Calculated properties

PET-OMAD-S (machine-learned potential) run on SnSi3CGe3 (Cm), -0.75% biaxial strain in the (010) plane finished: average volume per atom = 19.2 Å³/atom